tetraberyllium boride [P4/nmm, #129] by rev-vdW-DF2 → shear modulus (isotropic average) 150 GPa, aggregate Young's modulus 331 GPa, isotropic Poisson's ratio 0.104, c$_{11}$ 372 GPa, c$_{12}$ -13.0 GPa, c$_{13}$ 57.7 GPa [measured: shear modulus 135 GPa (ceramic, contains BeO and BeB2 impurities and some porosity), Poisson's ratio 0.094 (ceramic, 1.5% voids)]
boron nitride [F$\bar{4}$3m, #216] by rev-vdW-DF2 → shear modulus (isotropic average) 384 GPa, aggregate Young's modulus 859 GPa, isotropic Poisson's ratio 0.119, c$_{11}$ 782 GPa, c$_{12}$ 173 GPa, c$_{13}$ 173 GPa [measured: shear modulus 405 GPa (cubic, polycrystal, 298 K, binderless sintered, grain size 2-12 um), Young's modulus 890 GPa (cubic), Poisson's ratio 0.12 (cubic), C11 820 GPa (cubic, 298 K), C12 190 GPa (cubic, 298 K)]